Computed values

crystal  space group  system  functional  remark  result
Pb2Cd3SeTe4  I4mm  at 4.5 GPa  SOGGA11  -  density of states within about 0.2 eV of the Fermi energy 0.146 states/eV per atom
BiSnInAg₃  R3  +4.5% shear strain between [0001] and [1-100]  DFT (r2SCAN)  -  density of states within about 0.2 eV of the Fermi energy 0.343 states/eV per atom
Bi₃Ga₃Au₄  P3m1  on the lattice of Au4Ga3Sb3  hybrid DFT (HSE06)  -  density of states within about 0.2 eV of the Fermi energy 0.313 states/eV per atom
Al₃InN₃Sb  Cm  -  r2SCAN+D4+SOC  -  density of states within about 0.2 eV of the Fermi energy 0.196 states/eV per atom
Ni₂CoAlC  P4/mmm  -  hybrid DFT (HSE06)  -  density of states within about 0.2 eV of the Fermi energy 0.146 states/eV per atom; spin polarisation near the Fermi level 34.77 %; largest local spin magnetic moment μ_spin 1.524 μ_B
Ni₂HfSi₂  I4/mmm  -  DFT-LDA  -  density of states within about 0.2 eV of the Fermi energy 0.509 states/eV per atom
Pt₂CaAs  I4̄2d  on the lattice of BaPt2As  BEEF-vdW  -  density of states within about 0.2 eV of the Fermi energy 0.386 states/eV per atom
Al₂Cu₃CoHf₂  P3m1  -0.8% uniaxial strain along [11-20]  GAM  -  density of states within about 0.2 eV of the Fermi energy 0.575 states/eV per atom; strain energy E_s 0.603 meV atom⁻¹; uniaxial stress σ (positive in tension) -1.505 GPa
Ru₄Ag₃  R3̄m  -2% biaxial strain in the (0001) plane  DFT (r2SCAN)  -  density of states within about 0.2 eV of the Fermi energy 0.942 states/eV per atom; strain energy E_s 18.40 meV atom⁻¹; average in-plane normal stress (+ tensile, − compressive) -10.22 GPa
Cu₂PtSc₂  I4/mmm  -  hybrid DFT (HSE06)  -  density of states within about 0.2 eV of the Fermi energy 0.346 states/eV per atom
AuCeOS  Cmme  +1.8% shear strain between [010] and [001]  DFT (r2SCAN)  -  density of states within about 0.2 eV of the Fermi energy 1.808 states/eV per atom; spin polarisation near the Fermi level 87.14 %; largest local spin magnetic moment μ_spin 0.728 μ_B
HfAgCuAl  F-43m  -  hybrid DFT (HSE06)  -  density of states within about 0.2 eV of the Fermi energy 0.262 states/eV per atom; mean Fermi velocity ⟨v_F⟩ 9.115 10⁵ m/s
V₃TeSe  Cmcm  -  OFR2  doubtful  density of states within about 0.2 eV of the Fermi energy 0.803 states/eV per atom
IrHf  P4/mmm  -  SCAN  -  density of states within about 0.2 eV of the Fermi energy 0.630 states/eV per atom; mean Fermi velocity ⟨v_F⟩ 5.782 10⁵ m/s
Mo₂TaS₃Se₃  Cm  -  rev-vdW-DF2  -  density of states within about 0.2 eV of the Fermi energy 0.378 states/eV per atom
SRO  P6₃mc  at 5 GPa  WC  -  density of states within about 0.2 eV of the Fermi energy 0.666 states/eV per atom